* monoclinic Ga₂O₃, vacancy on the Ga sublattice adjacent to an interstitial H atom (V_Ga–Hᵢ), at the Ga site with 4 O neighbors (average distance 1.84 Å), spin moment 2 μB in the 0 charge state and 1 μB in the -1 charge state, with the 0 charge state in a metastable structure: HISS + one-dimensional multiphonon theory with HSE06 coupling (remark: one charge is never the lowest (negative U); the spin is unsure; the host also self-traps holes; from an extrapolated curve; near or past the s-wave limit, so it only shows fast capture; such values missed their lab check badly, and real capture can be far faster) hole capture cross section by direct multiphonon emission at 300 K for the defect in charge state -1 5.5e-14 cm²
* rhombohedral LaAlO₃ [R3̄c], vacancy on the Al sublattice (VAl), μ_tot(q = -2) = 1 μB, μ_tot(q = -3) = 0 μB: HSE06 + one-dimensional multiphonon theory (remark: one charge is never the lowest (negative U); the carrier changes its orbital on the way; from an extrapolated curve; near or past the s-wave limit, so it only shows fast capture; such values missed their lab check badly, and real capture can be far faster) hole capture cross section by direct multiphonon emission at 300 K for the defect in charge state -3 1.9e-13 cm², hole capture cross section by direct multiphonon emission at 150 K for the defect in charge state -3 4.3e-13 cm², hole capture cross section by direct multiphonon emission at 450 K for the defect in charge state -3 1.1e-13 cm², hole trapping coefficient at 300 K via direct multiphonon emission, trap charge state -3 prior to capture 1.4e-06 cm³/s, Ea of the hole-capture cross-section σp(T) around 300 K (initial charge state q = -3) -0.03 eV
* c-BN, Fe replacing B (FeB), total magnetization (μB): 0 for q = +1, 1 for q = 0, metastable minimum for q = 0: HSE06 + one-dimensional multiphonon theory (remark: a lower electronic state was found; other routes probably dominate; such values missed their lab check badly, and real capture can be far faster) hole capture cross section by direct multiphonon emission at 300 K for the defect in charge state 0 4.8e-20 cm², hole capture cross section by direct multiphonon emission at 150 K for the defect in charge state 0 4.9e-20 cm², hole capture cross section by direct multiphonon emission at 450 K for the defect in charge state 0 7.2e-20 cm², hole trapping coefficient at 300 K via direct multiphonon emission, trap charge state 0 prior to capture 5.6e-13 cm³/s, Ea of the hole-capture cross-section σp(T) around 300 K (initial charge state q = 0) 0.01 eV
* α-Al₂O₃ [R3̄c], Ga replacing Al adjacent to an interstitial H atom (Ga_Al–Hᵢ), total magnetization (μB): 0 for q = +1, 1 for q = 0, metastable minimum for q = 0: r²SCAN + one-dimensional multiphonon theory with HSE06 coupling (remark: one charge is never the lowest (negative U); from an extrapolated curve; near or past the s-wave limit, so it only shows fast capture; such values missed their lab check badly, and real capture can be far faster) direct multiphonon electron capture cross-section at 300 K, charge state +1 4.7e-13 cm²
* hafnon (HfSiO₄), Mn replacing Hf (MnHf), μ_tot(q = +1) = 4 μB, μ_tot(q = 0) = 3 μB: r²SCAN + one-dimensional multiphonon theory with HSE06 coupling (remark: the spin is unsure; from an extrapolated curve; other routes probably dominate; such values missed their lab check badly, and real capture can be far faster) hole capture cross section by direct multiphonon emission at 300 K for the defect in charge state 0 3.2e-19 cm²
* wurtzite AlN [P6₃mc], Ge replacing Al adjacent to a vacancy on the N sublattice (GeAl–VN), total magnetization (μB): 1 for q = -1, 0 for q = -2, metastable minimum for q = -1: r²SCAN + one-dimensional multiphonon theory with HSE06 coupling (remark: one charge is never the lowest (negative U); other routes probably dominate; depends on where the coupling is taken; such values missed their lab check badly, and real capture can be far faster) direct multiphonon electron capture cross-section at 300 K, charge state -1 5.8e-20 cm²
* tetragonal GeO₂, Sc replacing Ge (ScGe), μ_tot(q = 0) = 1 μB, μ_tot(q = -1) = 0 μB: DD-r²SCAN + one-dimensional multiphonon theory with HSE06 coupling (remark: the carrier changes its orbital on the way; from an extrapolated curve; near or past the s-wave limit, so it only shows fast capture; such values missed their lab check badly, and real capture can be far faster) hole capture cross section by direct multiphonon emission at 300 K for the defect in charge state -1 1.1e-12 cm²
* 4H-SiC [P6₃mc], vacancy on the Si sublattice adjacent to an interstitial O atom (V_Si–Oᵢ), h configuration on the Si sublattice, M(q = +1) = 1 μ_B, M(q = 0) = 0 μ_B: HISS + one-dimensional multiphonon theory with HSE06 coupling (remark: the same atoms are lower as another defect; the spin is unsure; may be a broken-symmetry spin state; the carrier changes its orbital on the way; from an extrapolated curve; other routes probably dominate; such values missed their lab check badly, and real capture can be far faster) direct multiphonon electron capture cross-section at 300 K, charge state +1 4.2e-17 cm²